formula  space group  system  method  result
europium(II) phosphate (Eu3(PO4)2)  R-3m, #166  -  GGA-PBE  magnetization M 1.61 μ_B/atom
Li2SiAs2  P-4m2  -  r²SCAN  mass density 3.47 g/cm³; atomisation energy per atom 3.06 eV per atom
CmF4  Imma  -  r²SCAN  mass density 7.15 g/cm³; atomisation energy per atom 4.88 eV per atom
Ca2BN2I  C2/m, #12  -  r²SCAN  calculated Eg^dir 3.51 eV
Cs2TaO2N  Cmcm  -  HSEsol  magnetization M 0.00 μ_B/atom
CsHg4P3  P4/mmm, #123  -  r2SCAN+rVV10  magnetization M 0.00 μ_B/atom
La2CCl2  P-3m1, #164  -  GGA-PBE  E_form -1.35 eV per atom
TlBiF4  P4/mmm  -  r²SCAN  mass density 7.70 g/cm³; signed distance to the hull of all other phases (positive above) 39 meV/atom; atomisation energy per atom 3.67 eV per atom
YbOI  P4/nmm  -  r2SCAN+rVV10  E_form -2.66 eV per atom
LaScSb  I4/mmm, #139  element: F  r2SCAN+rVV10  magnitude of ΔV per incorporated F atom 4.1 Å³
Li4Fe6O11  C2, #5  transition: Néel  r2SCAN fit to orders  mean-field Néel temperature T_N from energy mapping 1660 K; paramagnetic Curie temperature θp by total-energy mapping of magnetic orders -2090 K
ordered Mg0.8Zn0.2S  R-3m, #166  -  HSE  calculated Eg 2.90 eV